First-principles data

Within r2SCAN, Cl substituting for Si in ZrSi<sub>2</sub> (Cmcm, #63) (Si 4c site with nearest-neighbor Si at 2.60 Å) (remark: not checked against measurements) is found to have a formation energy above that of the most favorable Cl site, at the Zr-rich extreme where the formation energy of a native defect falls to zero of 0.00 eV, a formation energy above that of the most favorable Cl site, at the Si-rich extreme where the formation energy of a native defect falls to zero of 0.00 eV and a formation energy relative to the most stable Cl site, at the midpoint of the chemical potential range of 0.00 eV.

Within RPBE, off-center Cl on Mo's site in Mo3Si (Pm-3n) (remark: not checked against measurements) is found to have a formation energy above that of the most favorable Cl site, at the Mo-rich extreme where the formation energy of a native defect falls to zero of 1.15 eV, a formation energy above that of the most favorable Cl site, at the Si-rich extreme where the formation energy of a native defect falls to zero of 0.00 eV and a formation energy relative to the most stable Cl site, at the midpoint of the chemical potential range of 0.00 eV.